When the (010) face of WCrO4 [Cmmm] is calculated with PET-MAD, the adsorption energy of whole H2 by a learned potential, which relaxed the structures is -0.57 eV. When the (010) face of post-perovskite IrCaO3 is calculated with PET-MAD, the adsorption energy of whole H2 by a learned potential, which relaxed the structures is -0.12 eV.